Simulation summary

Crystal & Case & Theory & Remark & Result \\
\hline
acac adsorbed on Pt(111) & acac: acetylacetonate & rev-vdW-DF2 & - & q$_{ads}$ (Bader) -0.32 e; work function change upon adsorption at one adsorbate per 1.29 nm² -1.03 eV; wavenumber of the stiffest harmonic adsorbate mode 3063 cm^-1 \\
gas-phase dissociation InMe(PH3) → In(PH3) + CH3 & - & CCSD(T)//ωB97X-D3(BJ) & not checked against measurements & ΔE$_{diss}$(0 K) 2.30 eV \\
rutile-type TiO$_{2}$ & (001) film, strain ratio ε/ε$_{coherent}$ = 25% on SnO$_{2}$, SG I212121 & r²SCAN+rVV10 & not checked against measurements; its symmetry isn't settled & avg. bond distance for Ti 1.957 Å; shortest Ti bond length 1.911 Å; effective coordination number (ECN) of titanium 5.9; maximum Ti displacement from the ideal position 0.06 Å; maximum O displacement from the ideal position 0.00 Å \\
amorphous TiO$_{2}$ with 4.1×10¹⁴ OH/cm² & reaction O-H* + Ru(EtCp)(NC4H4) → O-Ru(EtCp)* + pyrrole (Ru(EtCp)(NC4H4) = (ethylcyclopentadienyl)(pyrrolyl)ruthenium), surface cell area 1.46 nm² & optB88-vdW//r²SCAN+rVV10 & r2SCAN+rVV10 missed its lab check on barriers; one patch of a glass that a learned potential made & activation energy from the adsorbed state 0.83 eV; transition-state energy relative to the separated reactants -1.02 eV \\
a (001) superlattice of rock-salt MgO and CaO & 3 and 1 cation planes in turn, stress-free, space group P4/mmm, pseudocubic axes a ≤ b & PBEsol on r²SCAN+rVV10 geometries & not checked against measurements & mean Born dynamical charge of oxygen in the a direction -2.13 e; average Z*$_{bb}$(O) -2.13 e; mean O Born charge Z* parallel to the c axis -2.05 e \\
non-crystalline In–Ga–Zn oxide with [In]:[Ga]:[Zn] = 1:1:2 & O atom (neighbours Zn at 1.87 Å (which has 3 O), Zn at 1.97 Å (4 O), In at 2.05 Å (6 O); 4.19 Å from the defect) at an O vacancy holding one H (charge 0; as H on metal; the missing O was bonded to 1 Ga and 2 Zn; nearest metals Ga at 1.8 Å, Zn at 2.1 Å, Zn at 2.7 Å, Zn at 2.8 Å and Zn at 3.7 Å) & LAK on r²SCAN geometries & not checked against measurements; a learned potential made the glass; it may ionize in a larger cell; this form is never the stable one in HSE06 & one-third of the trace of the ¹⁷O hyperfine tensor -61.8 MHz; principal value of A(¹⁷O) with the smallest magnitude -51.0 MHz; principal ¹⁷O hyperfine coupling constant of intermediate magnitude -51.2 MHz; largest-magnitude principal value of the ¹⁷O hyperfine tensor -83.1 MHz \\
the transition state of the gas-phase abstraction AlF3 + CH3 → AlF2 + CH3F & doublet path & ωB97X-D3(BJ) & - & imaginary frequency ν‡ (absolute value) 838 cm^-1; length of the extra aluminum-carbon bond connecting the two reaction partners 2.69 Å; Mayer bond index of the additional Al–C bond joining the two reactants 0.45; Hirshfeld partial charge summed over the first reactant's atoms -0.25 e; integrated spin density on the atoms of reactant 1 0.71 \\
gallium arsenide & Y substituting for Ga, neutral defects at 1e20 cm⁻³ & r²SCAN + T-matrix and Boltzmann transport & this method missed its lab check & mean phonon-defect scattering rate τ⁻¹ at a frequency of 0.5 THz 0.16 ns⁻¹; mean phonon-defect scattering rate τ⁻¹ at a frequency of 1 THz 4.9 ns⁻¹; mean phonon-defect scattering rate τ⁻¹ at a frequency of 1.5 THz 210 ns⁻¹; mean phonon-defect scattering rate τ⁻¹ at a frequency of 2 THz 100 ns⁻¹; mean phonon-defect scattering rate τ⁻¹ at a frequency of 3 THz 49 ns⁻¹; mean phonon-defect scattering rate τ⁻¹ at a frequency of 4 THz 4.3 ns⁻¹ \\
borosilicate glass B-O scission by H$_{2}$SO$_{4}$ (aqueous, cluster model B(OH)$_{2}$-OSi(OH)$_{3}$) & 3 extra explicit H2O, [preassociated etchant] = 1 M, associative mechanism & r²SCAN-D4/SMD//B3LYP-D4 & this method missed its lab check & G(reactant complex) − G(separated reactants) at 25 °C 12.7 kJ mol⁻¹; G(TS1) − ΣG(isolated reactants) at 25 °C (B–O bond formation and 2 H transfers) 49.6 kJ mol⁻¹; Gibbs free energy of the first intermediate (adduct) relative to the separated reactants at 25 °C 28.5 kJ mol⁻¹; Gibbs energy ΔG at 25 °C of transition state 2 (2 hydrogen transfers) referenced to infinitely separated reactants 40.5 kJ mol⁻¹; Gibbs free energy of the second intermediate (adduct) relative to the separated reactants at 25 °C 41.4 kJ mol⁻¹; relative Gibbs energy of TS3 (B-O scission, 25 °C, separated reactants = 0) 55.8 kJ mol⁻¹ \\
surface reaction CH$_{3}$C(CH$_{2}$)NC_ads → CH$_{3}$C(CH)NC_ads + H_ads on single-crystal Ni(111) & - & RPBE//rev-vdW-DF2 & - & energy barrier for the surface reaction from the adsorbed initial state 0.38 eV \\
Si-Si oxidation in the Si(OH)$_{3}$-SiH$_{3}$ silicon cluster model by H$_{2}$O$_{2}$(aq) & 1 further explicit water, etchant at 1 mol/L, multistep oxidation & PBE0-D3(BJ)/SMD//B3LYP-D4 & this method missed its lab check & G(reactant complex) − G(separated reactants) at 25 °C 21.2 kJ mol⁻¹; G(TS1) − ΣG(isolated reactants) at 25 °C (Si–O bond formation and 2 H transfers) 106.1 kJ mol⁻¹; ΔG(separated reactants → intermediate adduct) at 25 °C 58.4 kJ mol⁻¹; Gibbs energy at 25 °C of the second activated complex (formation of Si–O, scission of Si–Si and O–O, transfer of hydrogen) taking the separated reactants as zero 82.5 kJ mol⁻¹; G(product complex) − G(separated reactants) at 25 °C -510.9 kJ mol⁻¹ \\
reduced-density amorphous InGaZnO$_{4}$ (ρ = 5.24 g cm⁻³) & O atom (bonded to 1 In, 1 Ga and 1 Zn; 3.42 Å from the defect) at interstitial H (charge -1; as a hydroxyl; nearest metals Ga at 2.5 Å, Ga at 2.7 Å, In at 2.7 Å, Ga at 3.3 Å and Zn at 3.3 Å) & r²SCAN & such values missed their lab check; a learned potential made the glass; metals trap two of the electrons, and in HSE06 such forms are almost never as stable as charge +1; includes a lasting rearrangement of the glass & ¹⁷O NMR quadrupolar coupling parameter C_Q 6.87 MHz; quadrupolar asymmetry parameter η$_{Q}$ 0.57 \\
S/Al(110) with 1.1 S atoms nm⁻² adsorbed on the originally clean surface & 0.90 nm² supercell & rev-vdW-DF2//r²SCAN+rVV10 & r2SCAN+rVV10 missed its lab check on level shifts & WF 4.60 eV; Φ(modified) − Φ(unmodified) 0.34 eV \\
α-PbO$_{2}$-type (TiO$_{2}$)_8 cell with 4 Ti → Ce & single stress-free SQS cell, P1 & r²SCAN+rVV10 & not checked against measurements; the α-PbO2-type cell is probably only metastable; the α-PbO2-type cell is partly reconstructed; the α-PbO2-type cell's phonons weren't tested & length of the shortest cell axis 5.058 Å; intermediate lattice parameter 5.247 Å; largest unit cell length 5.556 Å; cell volume divided by the number of formula units 36.74 Å^3; maximum displacement d$_{max}$ from ideal sites 0.64 Å \\
one Ta atom on free-standing pristine monolayer 1T-ZrS2 & - & rev-vdW-DF2 on r²SCAN+rVV10 geometries & not checked against measurements & through-plane migration barrier across the sheet from the landing site 1.73 eV \\
gas-phase dissociative ionization e⁻ + Ti(NMe2)3 → Ti(NMe2)2⁺ + NMe2 + 2 e⁻ & - & B2GP-PLYP-D3(BJ)//ωB97X-D3(BJ) & not checked against measurements & thermodynamic threshold energy at 0 K 9.32 eV \\
bare Co(0001) surface & reaction HfCl4 → HfCl3* + Cl* at a full inhibitor layer of bis(dimethylamino)dimethylsilane (bound by SiMe2(NMe2)2 → SiC6H17N2* + ½ H2; 0.7 per nm²), surface cell area 1.47 nm² & rev-vdW-DF2//r²SCAN+rVV10 & not checked against measurements & transition-state energy relative to the separated reactants -1.80 eV; activation energy from the adsorbed state 0.24 eV; change in transition-state energy due to the inhibitor (inhibited − uninhibited, most favorable site on each) -0.06 eV; reaction energy from the separated reactants to the adsorbed products -2.08 eV \\
gas-phase dissociative electron attachment e⁻ + Co(allyl)(CO)2 → Co(CO)2⁻ + allyl & - & PBE0-D3(BJ)//ωB97X-D3(BJ) & not checked against measurements; the double hybrid and the other functionals disagree; a ground state's spin is unsure & thermodynamic threshold energy at 0 K 1.56 eV \\
amorphous Al2O3 with 7.2 OH per nm² & O atom (bonded to S, and to Al of the surface) of intact adsorbed MeSO3H, coverage 0.90 per nm² & PBEsol ΔSCF on r²SCAN+rVV10 geometries & its lab check passed, but had no case like this; one small patch, and a learned potential made the glass; the surface is metastable, as it has a lower form; at best metastable, as a reacted form is lower & BE(O 1s) relative to E$_{vac}$ of the surface prior to adsorption (single-line experimental calibration) 538.11 eV; O 1s core-level shift with respect to the substrate line 2.06 eV \\
ZrO$_{2}$ (monoclinic, P21/c) with an overall Al cation-site occupancy of 6.25%, a compensating O-site vacancy fraction of 1.56% and dopants filling in sequence consecutive cation planes parallel to the polar phase's ac plane & relaxed lattice, Zr$_{30}$Al$_{2}$O$_{63}$ simulation cell & r²SCAN+rVV10 & - & density 5.655 g/cm3; effective frequency of the polar lattice vibrations 343 cm^-1 \\
layered hexagonal GaN doped with 50 cat% Sc, held flat & pinned to the wurtzite polymorph's (0001) surface mesh, biaxial in-plane strain of 0%, cation disorder from a single Ga$_{24}$Sc$_{24}$N$_{48}$ SQS & r²SCAN & not checked against measurements & a-axis lattice constant 3.383 Å; c 4.736 Å \\
gaseous SiClI & name: chloroiodosilylene & B2GP-PLYP-D3(BJ)//ωB97X-D3(BJ) & not checked against measurements & EA_v 1.19 eV; electron affinity E(optimized neutral) − E(optimized anion) 1.49 eV; anion VDE 1.62 eV \\
iridium & substitutional Hf atom & RPBE & the same calculation in PBEsol missed its lab check & principal value of the isotropic elastic dipole tensor, P (positive = expansive) 10.4 eV \\
gaseous CHBrI⁻ & anion of: bromoiodomethyl radical & ωB97M-V//ωB97X-D3(BJ) & - & spin multiplicity of the ground state 1 \\
beta-silicon nitride & Cr substituting for Si, charge -2, spin 2, about Cs symmetry, nucleus: Si with 4 N at 1.66 to 1.75 Å, 3.11 Å from the atom with the most spin, mean of 2 alike & PBEsol on HSE06 geometries & the isotropic part lacks core polarization & isotropic ²⁹Si hyperfine parameter A$_{iso}$ -11.1 MHz; silicon-29 dipolar hyperfine coupling constant (A∥ − A$_{iso}$)/2 -0.62 MHz \\
pseudomorphic Ag on Al(111) & - & RPBE & the same calculation in r2SCAN+rVV10 missed its lab check on wetting & energy cost per film atom of growing monolayer 1 from strain-free bulk metal (negative when wetting is favoured) -0.11 eV; ΔE$_{f}$ (ML 2) per atom vs. unstrained bulk metal 0.01 eV; ΔE$_{f}$ (ML 3) per atom vs. unstrained bulk metal 0.03 eV; Δγ for the first monolayer, bulk-metal reference -0.25 J/m^2; mean adatom binding energy in the first ML, gas-phase atom reference (positive = bound) 2.13 eV; ΔE$_{bury}$ per atom (first ML beneath one substrate layer) 0.09 eV \\
the aqueous cleavage of the Si-N bond of Si(OH)2-NH in the ring Si(OH)2NH(SiH2NH)3 (a cluster model of silicon nitride) by OH⁻ & 3 further explicit waters, etchant at 1 mol/L, associative path & ωB97M-V/C-PCM//B3LYP-D4 & this method missed its lab check; in ωB97M-V/SMD it lies below a neighboring minimum, so is no barrier from that side & Gibbs free energy change from the isolated reactants to the second transition state (hydrogen transfer) at 25 °C 46.5 kJ mol⁻¹; Gibbs energy ΔG at 25 °C of the third TS referenced to the separated reactants (Si–N bond rupture accompanied by 2 hydrogen transfers) 57.2 kJ mol⁻¹ \\
the gas-phase dissociative ionization e⁻ + RuH(CO)3 → Ru(CO)3 + H⁺ + 2 e⁻ & - & CCSD(T)//ωB97X-D3(BJ) & not checked against measurements & thermodynamic threshold energy at 0 K 16.14 eV \\
In-Zn-O in the amorphous phase (In:Zn at. ratio 5:1) & In atom (neighbours O at 2.09, 2.11, 2.12, 2.15 and 2.17 Å; nearest metal In at 3.13 Å; 4.98 Å from the defect) at an O vacancy (charge +1; the missing O was bonded to 1 In and 2 Zn; nearest metals Zn at 1.8 Å, In at 2.0 Å, Zn at 2.3 Å, In at 3.1 Å and In at 3.6 Å) & r²SCAN & not checked against measurements; a learned potential made the glass; it may ionize in a larger cell; this method's Ga and In couplings were 30 to 70% too small in two measured radicals; the isotropic part lacks core polarization; this form is never the stable one in HSE06 & isotropic hyperfine interaction with the indium-115 nucleus 76.5 MHz; ¹¹⁵In hyperfine coupling tensor principal component (smallest in magnitude) 73.8 MHz; principal value of A(¹¹⁵In) with the second-largest magnitude 74.3 MHz; largest-magnitude eigenvalue of the In-115 hyperfine matrix 81.4 MHz \\
adsorbed Ti atom on the Si termination of C54 TiSi$_{2}$(111) & top atoms shifted to the lowest form found in the cut's own cell, with a the shortest axis and c the longest & PBEsol + transition-state theory with r²SCAN vibrations & the same calculation in r2SCAN missed its lab check on pure metals' adatoms; a lower path may exist; the path runs obliquely to this direction & log10 of the single-defect diffusivity in the [-110] direction in cm² s⁻¹ at 300 °C -18.7; log10 of the surface-layer thickness–diffusivity product for mass transport (δD, cm^3 s^-1), 100 °C, along [-110], at exact stoichiometry -46.6; log10 of the surface-layer thickness–diffusivity product for mass transport (δD, cm^3 s^-1), 300 °C, along [-110], at exact stoichiometry -34.2; log10 of the surface-layer thickness–diffusivity product for mass transport (δD, cm^3 s^-1), 400 °C, along [-110], at exact stoichiometry -30.8 \\
N–W pair (neutral atoms, isolated) & lowest potential curve found, separated-atom asymptote set to zero & scalar-relativistic ωB97M-V & not checked against measurements; lacks spin-orbit coupling, which matters here & interaction potential at an internuclear distance of 1.4 Å -3.044 eV; interaction potential at an internuclear distance of 1.5 Å -5.077 eV \\
N_O defect in a-Ga-Zn-O (Ga/Zn = 1/2) & O site originally coordinated by two Ga at 1.86 and 1.87 Å and one Zn at 2.00 Å & HSE06 (relaxed in HSE06) & a learned potential made the glass; not checked against measurements, and a related check on crystals missed; one site in one model & reaction energy for filling the oxygen vacancy with ½N$_{2}$ (charge state 0 → -1, Fermi level at the CBM, negative if favorable) -0.52 eV; reaction energy for filling the oxygen vacancy with ½N$_{2}$ (charge state +2 → -1, Fermi level at the CBM, negative if favorable) -1.26 eV \\